Mg3CdSn2O6 (space group P4mm); HSEsol; theoretical E$_{gap}$ 0.90 eV
MnF2 (space group P4/nbm); DFT-r2SCAN (remark: doubtful); directional harmonic mean hole mass ⟨1/m$_{h}$*⟩⁻¹ 5.951 m0
C$_{2}$H$_{7}$N$_{3}$O$_{2}$ (space group P$\bar{1}$); rVV10; CBM effective mass 3.36 m0
ordered SiS$_{1.5}$Se$_{0.5}$ (space group P$\bar{1}$), ordered, space group P$\bar{1}$, 0% unlike pairs; HSE06+D3; crystallographic density D$_{x}$ 2.362 g cm⁻³; average nearest-neighbor distance 2.150 Å; cell length a 6.515 Å; unit-cell edge length b 6.503 Å; unit cell dimension c 7.916 Å
Rb$_{2}$InH$_{5}$ (space group P4/mmm), lattice fixed to that of K$_{2}$InH$_{5}$; DFT-PBEsol; bulk elastic modulus 25 GPa
CdHgZn2Te4 (space group Cm); PET-OMat-S (machine-learned potential); average volume per atom 33.0 Å³/atom
Ba$_{2}$SrRuO$_{6}$ (space group R$\bar{3}$); MACE-MPA-0 (machine-learned potential); heat of formation -2.25 eV/atom
CdZnSe2 (space group P3m1), -3.6% biaxial strain in the (0001) plane; DFT-PBEsol; cell length a 3.980 Å; unit cell dimension c 7.024 Å; crystallographic density D$_{x}$ 5.787 g cm⁻³; average nearest-neighbor distance 2.466 Å; shortest Zn–X distance (X in the first shell) 2.423 Å; longest Zn bond length in the first coordination shell 2.443 Å
Mo$_{2}$As$_{2}$P (space group Imm2), ordered, space group Imm2, 30% unlike pairs; PBEsol+DMFT; largest paramagnetic-state d-shell local moment at long times 0.051 Bohr magnetons; largest instantaneous d-electron local moment 1.751 Bohr magnetons; mass enhancement m*/m 1.100
Ag$_{5}$SbS$_{4}$ (space group C2/m), uniaxially strained by +2% along [100]; DFT-r2SCAN; E$_{strained}$ − E$_{unstrained}$ 1.628 meV/atom; uniaxial stress (tension positive) 1.308 GPa
Pt$_{2}$Se$_{3}$ (space group Cmcm); TASK; R at 589 nm 33.84 %; imaginary refractive index (589 nm) 1.433; refractive index at a wavelength of 193 nm 1.828; imaginary refractive index (193 nm) 1.786
PtCo5Al6 (space group Cmmm); DFT-r2SCAN; total magnetic moment per atom 0.20 μB/atom
HgGaSSe (space group P63mc); rev-vdW-DF2; mean density of states in a window of roughly ±0.2 eV centred on E$_{F}$ 0.388 states/eV per atom
rhombohedral KScC₂O₆ (space group R3̄, No. 148); DFT-PBEsol; theoretical E$_{gap}$ 3.75 eV
ordered Sn$_{0.5}$Ge$_{0.5}$Se (space group R$\bar{3}$m); DFT (LDA); average volume per atom 24.0 Å³/atom
CoCr2TiSe6 (space group R3); PET-OMat-S (machine-learned potential); average volume per atom 19.4 Å³/atom
TaGe2 (space group Pnma); DFT-r2SCAN; mean density of states in a window of roughly ±0.4 eV centred on E$_{F}$ 0.430 states/eV per atom
Ge$_{6}$Pb$_{2}$O (space group P$\bar{3}$m1); DFT-PBEsol; theoretical E$_{gap}$ 0.00 eV
MgMnSe$_{2}$ (space group P$\bar{4}$m2), pressure: 6 GPa; PBEsol+SOC; theoretical E$_{gap}$ 0.28 eV
Hg3BiI3 (space group Pm), -4.5% uniaxial strain along [010], other dimensions held; DFT-PBEsol; R at 589 nm 35.52 %; refractive index at a wavelength of 589 nm 3.198; imaginary refractive index (589 nm) 1.488; refractive index at a wavelength of 193 nm 1.419; imaginary refractive index (193 nm) 1.741
Cr2AuN (space group Pmmn); OFR2 (remark: not the ground state; doubtful); mean density of states in a window of roughly ±0.2 eV centred on E$_{F}$ 0.858 states/eV per atom
ordered BaZnGe$_{0.5}$Sn$_{0.5}$ (space group P$\bar{6}$m2), uniaxially strained by -3% along [0001]; TASK; mean density of states in a window of roughly ±0.2 eV centred on E$_{F}$ 0.098 states/eV per atom
Nb$_{8}$Pt (space group Fmmm); GFN1-xTB (tight binding); Voigt–Reuss–Hill shear modulus 44.46 GPa; polycrystalline Young's modulus (Hill) 117.4 GPa; Hill-averaged Poisson ratio 0.320; v$_{L}$ (polycrystal) 4.226 km/s; polycrystalline transverse sound velocity 2.172 km/s; θ$_{D}$ from elastic constants 274.5 K
Sc$_{4}$SbTe$_{3}$ (space group Pmm2); DFT (LDA) (remark: doubtful: it includes the strain energy of another functional's geometry); heat of formation -1.25 eV/atom
ordered CdS$_{0.6}$Se$_{0.4}$ (space group Immm); DFT-r2SCAN; theoretical E$_{gap}$ 0.22 eV
Ba$_{2}$BiVN$_{4}$ (space group P4mm); DFT-PBEsol; average volume per atom 17.6 Å³/atom
C$_{8}$H$_{18}$N$_{2}$Te$_{4}$ (space group C2/m), pressure: 1 GPa; HSE06+D3(BJ) (remark: without LO-TO splitting); highest-frequency Γ mode without LO–TO splitting 3158 1/cm
Ag2MgSiSeTe3 (space group Cm); DFT-PBEsol; polycrystalline transverse sound velocity 1.634 km/s; θ$_{D}$ from elastic constants 178.7 K
LaSeF (space group P6$_{3}$/mmc), +2% biaxial strain parallel to (0001), zero out-of-plane strain; DFT-PBEsol; E$_{strained}$ − E$_{unstrained}$ 11.57 meV/atom; average in-plane normal stress (+ tensile, − compressive) 4.555 GPa
ordered In$_{0.25}$Al$_{0.75}$S (space group P6$_{3}$mc); PBEsol+D3(BJ); theoretical direct band gap 2.203 eV
L12 Pt$_{3}$Al; GW (G0W0@PBEsol); theoretical E$_{gap}$ 0.00 eV
BaHfAsPO$_{8}$ (space group Cm); B3LYP; theoretical E$_{gap}$ 6.75 eV